First-principles data

Crystal  Space group  Case  Theory  Remark  Result
amorphous ternary oxide containing indium and zinc in a mole ratio of 1 to 1  -  In atom (neighbours O at 2.13, 2.14, 2.19, 2.23 and 2.29 Å; H at 1.95 Å; nearest metal Zn at 3.12 Å; 1.94 Å from the defect) at an O vacancy holding two H (charge 0; as two H on metals; the missing O was bonded to 3 In; nearest metals In at 1.9 Å, In at 2.3 Å, In at 2.4 Å, Zn at 3.2 Å and Zn at 3.3 Å)  r2SCAN ΔSCF  not checked against measurements; a learned potential made the glass; includes a lasting rearrangement of the glass  ΔBE(In 3d) relative to the In mean in the defect-free film -0.12 eV
dissociation of adsorbed MoO(OH)Br2 into adsorbed MoOBr2 and OH on the Si-terminated Mo5Si3(110) surface  -  -  harmonic transition-state theory on RPBE//rev-vdW-DF2  -  log10(k1/s⁻¹), forward step, T = 200 °C 11.8; log10(k1/s⁻¹), forward step, T = 300 °C 12.2; log10(k1/s⁻¹), forward step, T = 400 °C 12.5; log10 of the reverse reaction rate per site in s⁻¹ at unit coverages and 300 °C 11.9
amorphous In-Ga-Zn oxide (In:Ga:Zn = 5:1:6)  -  O atom (bonded to 2 In and 2 Zn; 3.63 Å from the defect) at an O vacancy with one H 3.3 Å away (charge -1; as H on metal; the missing O was bonded to 2 In and 2 Zn; the metals nearest to the vacant site are In at 1.6 Å, Zn at 1.8 Å, Zn at 2.0 Å, Zn at 2.3 Å and Zn at 3.6 Å)  r²SCAN  such values missed their lab check; a learned potential made the glass; it may ionize in a larger cell; metals trap two of the electrons, and in HSE06 such forms are almost never as stable as charge +1  electric quadrupole coupling constant C_Q of the O-17 nucleus 2.12 MHz; electric-field-gradient (EFG) asymmetry η 0.87
AlN (wurtzite), Zn content 8.33% and Sn content 8.33% of cation sites  -  stress-free, one Al40Zn4Sn4N48 SQS, homogeneous ferroelectric reversal along the path through the layered-hexagonal nonpolar reference  r²SCAN  not checked against measurements  energy barrier to polarisation reversal, ΔEb 269.2 meV per formula unit; end-point energy difference of the switching path (final minus initial) at fixed dopant arrangement 2.6 meV per formula unit; spontaneous polarisation along c, taken as half the switched charge 131.1 μC/cm²
tin-doped AlP (F-43m) with a dopant concentration of 3.8×10²⁰ atoms/cm³ (1.56% of the aluminum replaced)  -  neutral dopants on a regular lattice, r2SCAN cell of the dopant-free crystal, SOC off  HSE06 on r2SCAN geometries  not checked against measurements  band velocity at the Fermi surface normalized to the undoped band's (corrected for the dopant array's band folding) 0.99; spectral weight of the unfolded band at the Fermi surface 98 %; Sn-projected weight of the band at EF 3.9 %; percentage contribution of the replaced atom to the undoped band at the Fermi level 0.8 %
H interstitial close to the Si(001)/HfSiO4 interface  -  6.8 Å into the amorphous HfSiO4 from interface 1, the upper (001) face of Si against HfSiO4, bonded to 1 O at charge +1, bonded to 1 Hf at charge -1  HISS  one site in one model; shallow levels aren't counted  stable defect charge at EF − EV = 0, with EV that of Si 1 e; most stable charge state for a Fermi level at the Si conduction-band edge -1 e
hexagonal VN (vanadium nitride)  P-6m2  Sc solute, Δμi ≤ 0 and vacancy E_f ≥ 0 as the only bounds on the rich limits, no limits from other compounds  RPBE on r2SCAN geometries  the same calculation in r2SCAN missed its lab check; this route is in doubt  equilibrium activation energy for diffusion by the V vacancy mechanism, relative to its most stable site (V-rich limit) 5.83 eV; activation energy for V-vacancy-mediated diffusion at equilibrium under N-rich conditions, referenced to the most stable site 3.88 eV
amorphous Ga2O3  -  Ga atom (bonded to 4 O; 3.17 Å from the defect) at an O vacancy (charge 0; the missing O was bonded to 3 Ga; nearest metals Ga at 1.5 Å, Ga at 1.6 Å, Ga at 2.1 Å, Ga at 3.2 Å and Ga at 3.4 Å)  HSE06 on r2SCAN geometries  such values missed their lab check; a learned potential made the glass  ⁷¹Ga C_Q 27.3 MHz